F migration by the interstitial mechanism in NbAl3 in I4/mmm (in the fastest direction, within the (001) plane, under 1 bar each of HF and H2, as if the solution stayed dilute and no compound formed) was studied in r²SCAN + harmonic transition-state theory (remark: not checked against measurements; a lower path may have been missed; the barrier differs much at the rougher settings that chose the path), where its common logarithm of the permeability coefficient in atoms per metre per second at 100 °C equals -15.9, its common logarithm of the permeability coefficient in atoms per metre per second at 400 °C equals -0.8 and its common logarithm of the permeability coefficient in atoms per metre per second at 800 °C equals 6.2.
Within r²SCAN + T-matrix and Boltzmann transport, a Ca-on-Ga substitution (Ca_Ga) in β-gallium sesquioxide (octahedral Ga site, charge -1, no free-carrier scattering, averaged over directions) (remark: this method missed its lab check on dopants that give free carriers; the defect's scattering is probably a little low) is found to have a defect density threshold for 10% suppression of κph at T = 300 K of 8.5e+19 cm^-3.
Within HSE06 (relaxed in HSE06), one added water molecule (whole or as two hydroxyls) in amorphous In-Ga-Zn oxide (In:Ga:Zn = 1:2:1) (at a site beside a void where it rests at charge 0 as two hydroxyls, with O bonded to In at 2.12 Å, In at 2.13 Å, and O bonded to Ga at 1.92 Å, Ga at 1.99 Å, Fermi level at the conduction band minimum, against water vapour) (remark: a learned potential made the glass; not checked against measurements, and a related check on crystals missed; without dispersion; one site in one model; includes a lasting rearrangement of the glass) is found to have a defect formation energy E^f[X^q] for q = 0 of -1.24 eV.
Within CCSD(T)//PBE0-D3(BJ), the gas-phase reaction ZnH(OtBu) → ZnH + OtBu (remark: not checked against measurements) is found to have a ΔH_diss(298 K) of the bond of 399.8 kJ mol⁻¹.
Within RPBE ΔSCF on r²SCAN+rVV10 geometries, a Mg atom (bonded to 2 C, and to 4 Ru of the surface) of intact adsorbed MgCp2 on bare Ru(0001) slab (coverage 0.99 per nm²) (remark: not checked against measurements; partly dissociated, with a bond stretched by over 18%) is found to have a core-level Mg 2p3/2 binding-energy shift (relative to Mg bonded to 10 C in gaseous MgCp2, after adding the adsorbate-free surface's work function) of -1.92 eV.
Within HISS, a Pd-on-Hf substitution (Pd_Hf) in m-hafnium(IV) oxide (net spin 1 μB at charge -1 and 0 μB at charge -2, in a metastable form at charge -1) is found to have a mass-weighted structural difference ΔQ = (Σ mi ΔR_i²)^½ between charge states -1 and -2 of 5.46 amu^½ Å and a maximum atomic displacement between charge states -1 and -2 of 0.45 Å.
Within r²SCAN+rVV10, a pseudomorphic Fe film on Cu(111) (remark: this method missed its lab check on wetting) is found to have an energy change per atom on transferring metal from its unstrained bulk to monolayer 1 (negative when it wets) of 0.54 eV, an energy change per atom on transferring metal from its unstrained bulk to monolayer 2 of 0.02 eV, an energy change per atom on transferring metal from its unstrained bulk to monolayer 3 of 0.07 eV, a change in surface free energy from the first ML at 0 K, with the metal chemical potential set to the bulk metal of 1.58 J m-2, a first-layer binding energy per atom with respect to isolated gas-phase atoms (positive if bound) of 4.34 eV and an energy per atom for the first ML to go subsurface, under the outermost substrate layer of -0.18 eV.
The initial uptake of RuO4 after the inhibitor butyl(dimethylamino)dimethylsilane (100 Pa; a layer with a one-molecule gap in each cell wherever it stays) on bare Ru(0001) versus amorphous SiO2 with 4.1 OH per nm² (precursor at 10 Pa) was studied in transition-state theory on rev-vdW-DF2//r²SCAN+rVV10 (no better than guessing on published processes) (remark: this method missed its lab check on sticking probabilities; first steps on ideal surfaces, not a film's selectivity; one patch of a glass that a learned potential made; the limits are for a further step that takes 1 s or no time; the slab has a lower form; this approach missed its lab check on selectivity; uptake on Ru(0001) may be too high; uptake on SiO2 may be too high), where its lower limit of log_10[R_uptake(Ru(0001))/R_uptake(SiO2)] at 350 °C equals 8.5 and its upper bound on log10 of the uptake-rate ratio, Ru(0001) to SiO2, at 350 °C equals 10.5.
Within DFT (LDA), planar-constrained hexagonal h-AlN with 25% of the cations replaced by Mg and 25% by Zr (stress-free, one quasi-random Al24Mg12Zr12N48 cell) (remark: not checked against measurements) is found to have a ΔE vs. wurtzite (B4) of 8.2 meV per formula unit.
A Ga atom (bonded to 5 O; 3.84 Å from the defect) at an O vacancy holding one H (charge +1; as H on metal; the missing O was bonded to 1 Ga and 3 Zn; nearest metals Ga at 1.7 Å, Zn at 2.1 Å, Zn at 2.1 Å, Zn at 2.3 Å and Ga at 3.0 Å) in amorphous In-Ga-Zn oxide (In:Ga:Zn = 1:3:2) was studied in LAK on r²SCAN geometries (remark: such values missed their lab check; a learned potential made the glass), where its quadrupole interaction constant C_Q of the ⁷¹Ga nucleus equals -19.3 MHz.
Within r²SCAN+rVV10, the reaction [C6H5N]H* + MoCl5 → [C6H5N]MoCl4* + HCl at a full inhibitor layer of aniline (bound by aniline → C6H6N* + ½ H2; 2.6 per nm²) on Mo(110) (clean surface) (1.54 nm² cell) is found to have a reacting H···Cl separation at the transition state of 1.43 Å, a reacting Mo···N separation at the transition state of 1.88 Å, a reacting N···H separation at the transition state of 1.53 Å and a reacting Mo···Cl separation at the transition state of 3.78 Å.
The etch step *NiF + *F → NiF2(g) (the Ni is an adatom, and takes F from the terrace) on NiAl(110) with 4.3 F per nm² on the terrace (0.92 nm² cell) was studied in rev-vdW-DF2//r²SCAN+rVV10 (remark: not checked against measurements; a higher saddle may lie on the way), where its Ea equals -0.04 eV and its reverse activation energy from the adsorbed products equals -0.14 eV.
zinc blende GaN with Sr on 12.5% of the cation sites and Ti on 12.5% of the cation sites (stress-free, one quasi-random Ga36Sr6Ti6N48 cell) was studied in r²SCAN+rVV10, where its average volume per cation equals 24.76 Å^3.
A B-on-As substitution (B_As) in ordered In0.75Al0.25As in P-43m (an ordered alloy, with the pure elements as reservoirs) was studied in rev-vdW-DF2 with HSE06 band edges (remark: not checked against measurements), where its ΔHf (EF = E_VBM + Eg/2) equals 2.93 eV and its energetically most favorable charge state, Fermi level halfway between VBM and CBM equals -2 e.
a pseudomorphic Os film on W(110) (2 monolayers) was studied in r²SCAN+rVV10, where its work function Φ equals 5.21 eV, its shortest distance between the first layer and substrate W atoms equals 2.68 Å, its Bader atomic charge averaged over the first layer equals -0.20 e, its surface-layer spin moment per atom, magnitude, from Hirshfeld analysis equals 0.00 Bohr magnetons and its d-band centre of the outermost atomic layer, referenced to the Fermi energy equals -1.69 eV.
Within optB86b-vdW on r²SCAN geometries, vacancy-mediated Ga diffusion in scandium trialuminide in Pm-3m (on Al's site, paired with a vacancy of Al, rich limits set by the pure elements or spontaneous vacancies, ignoring other compounds) (remark: the same calculation in r2SCAN missed its lab check; diffusion in real samples may be far faster) is found to have a diffusion activation energy at the equilibrium vacancy concentration under Al-rich conditions of 2.37 eV and a diffusion activation energy at the equilibrium vacancy concentration under Sc-rich conditions of 1.73 eV.